First-principles data

formula	space group	system	functional	result
Y2ScRh3Ni3In3	Imm2, #44	+0.5% (010) biaxial strain	optB88-vdW	density of states within about 0.4 eV of the Fermi energy 0.670 states/eV per atom
Fe8Co2GaSn	I4/mmm, #139	-	PBEsol+SOC	density of states within about 0.4 eV of the Fermi energy 0.903 states/eV per atom; largest single-site spin moment (m_max) 2.647 μB; maximum absolute local orbital moment 0.086 μB
VMoP2	Pmm2, #25	SL with (m, n) = (1, 1)	OFR2	density of states within about 0.4 eV of the Fermi energy 0.518 states/eV per atom
ordered VSi0.5Ge0.5	P21, #4	-	GGA-PBEsol	density of states within about 0.4 eV of the Fermi energy 0.619 states/eV per atom; VRH shear modulus G 89.84 GPa; VRH Young's modulus 231.3 GPa; highest Γ-point phonon frequency of the simulation cell 450.8 cm^-1; mixing energy relative to VGe and VSi in the P213 structure 9.507 meV per atom; Voigt-Reuss-Hill Poisson ratio ν_VRH 0.287